{"formula": "V_N near the Al2SiO5/GaN(0001) interface", "case": "4.1 Å into the GaN from interface 1 (Ga-face (0001) GaN against Al2SiO5), site bonded to 4 Ga", "xc": "HSE06", "remark": "one site in one model; a metastable level; this method missed its lab check", "Fermi level above the amorphous Al2SiO5 VBM at which charge states +2 and +1 have equal formation energy [eV]": 1.17, "trap level (+2/+1) below E_C of a-Al2SiO5 [eV]": 4.55}